Computed values

| Compound | Symmetry | Case | Functional | Remark | Surface formation energy [J/m²] |
|---|---|---|---|---|---|
| (112)-oriented Cd₄SiAs₄ surface | I4₁/amd, no. 141 | - | r²SCAN+rVV10 | - | 0.50 |
| (10-10)-oriented CaSn₅ surface | P-3m1, no. 164 | - | r²SCAN | - | 0.44 |
| (111)-oriented NiAl₂ surface | Fm-3m, no. 225 | spin polarisation off | r²SCAN | - | 1.53 |
| (130)-oriented CaPdO₃ surface | Cmcm, no. 63 | - | r²SCAN | - | 1.31 |
| (100)-oriented Ni₃MnO₄ surface | Pm-3m, no. 221 | - | r²SCAN+U | - | 0.97 |
| (221)-oriented Ag₃Hg surface | Pm-3m, no. 221 | - | r²SCAN | - | 0.83 |
| (10-14)-oriented Zr₄BeB₇ surface | P-6m2, no. 187 | - | r²SCAN | - | 2.82 |
| (111)-oriented CrVO₂(OH)₂ surface | P2₁/c, no. 14 | - | r²SCAN+rVV10 | - | 1.50 |
| (211)-oriented Ba₂SbO₄ surface | I4/mmm, no. 139 | - | GGA-PBEsol | - | 0.19 |
| (01-18)-oriented Sr₃Sn₄S₅ surface | R-3m, no. 166 | - | r²SCAN+rVV10 | - | 0.58 |
| Co5CdIn10 | Pm | (111) surface | r²SCAN | - | 0.80 |
| (111)-oriented Cs₂Te₂S surface | Cc, no. 9 | - | r²SCAN+rVV10 | - | 0.25 |
| ScIrS3 | Pnma | (101) surface | r²SCAN | perhaps lowered by a distortion | 0.84 |
| (001)-oriented chalcopyrite zinc tin phosphide surface | I-42d, no. 122 | - | r²SCAN | may be polar | 1.06 |
| TiTaO4 | Cmm2 | (010) surface | GGA-PBEsol | - | 0.60 |
| (001)-oriented TlTaS₃ surface | Pnma, no. 62 | - | r²SCAN+rVV10 | - | 0.30 |
| CuHgZnAlS4 | I-4 | (101) surface | r²SCAN+rVV10 | - | 0.62 |
| (10-17)-oriented thallium indium disulfide-II surface | - | - | GGA-PBEsol | - | 0.27 |
| (110)-oriented GeWO₄ surface | P2₁3, no. 198 | - | r²SCAN+U | - | 0.25 |
| (110)-oriented orthorhombic silicon disulfide surface | Ibam, no. 72 | - | r²SCAN+rVV10 | - | 0.11 |
| (100)-oriented CaZnAlSbO₆ surface | P4₂/n, no. 86 | - | r²SCAN | - | 1.54 |
| BeSi5C4N2 | P-4m2 | (116) surface | r²SCAN | - | 2.93 |
| (110)-oriented CaCu₂SnGeTe₄ surface | P1, no. 1 | - | r²SCAN+rVV10 | - | 0.43 |
| CuBe2GaTe4 | I-4 | (110) surface | r²SCAN+rVV10 | may be polar | 0.60 |
| (112)-oriented Mo₂Si surface | I4/mcm, no. 140 | - | r²SCAN | - | 2.48 |
| (001)-oriented Zr₄N₃ surface | I4/mmm, no. 139 | - | r²SCAN | - | 1.68 |
| (100)-oriented YBiAl₂O₆ surface | Pmc2₁, no. 26 | - | r²SCAN | - | 0.85 |
| (011)-oriented CaTiNiPtBi₂ surface | I2₁2₁2₁, no. 24 | spin polarisation off | r²SCAN | - | 1.02 |
| ZrNiBi | F-43m | (110) surface, no spin | r²SCAN | - | 0.87 |
| (130)-oriented CaTi₂O₄ surface | Cmcm, no. 63 | - | r²SCAN | - | 1.03 |
| (0001)-oriented MgMo₂N₄H₂ surface | P-3m1, no. 164 | - | r²SCAN+rVV10 | - | 0.27 |
| (02-21)-oriented LiLa₂Mg₁₆ surface | R3m, no. 160 | - | r²SCAN | - | 0.88 |